## tetragonal Co₄Mn₃ (space group I4mm)
MEAM (force field) results
lowest optical-branch frequency at the BZ center (negative for an imaginary mode): 109.9 cm^-1

## triclinic AlFe₃InSi₃ (space group P1̄), (001)-plane biaxial strain: -1%
PBEsol0 results
remark: doubtful
computed direct band gap: 1.554 eV

## tetragonal Al₅Ni₄Ru (space group P4/mmm), uniaxial ε_[001] = +1.5%, ε_⊥ = 0
DFT (LDA) results
density of states N(E) averaged over approximately E_F ± 0.2 eV: 0.437 states/eV per atom

## rhombohedral Pd₆Se (space group R3̄m)
DFT (r2SCAN) results
ΔE_f: 0.0 eV per atom